Formula & Space group & System & Method & Total magnetic moment per atom [Bohr magnetons per atom] \\
\hline
Li$_2$MnV$_3$O$_8$ & R3m & cell parameters taken from Li$_2$MnNb$_3$O$_8$ & PBEsol & 0.57 \\